Simulation summary

When the titanium vanadium nitride TiVN2 (R-3m, No. 166) (1:1 superlattice) is calculated with WC, the density of states within about 0.4 eV of the Fermi level is 0.586 states/eV per atom.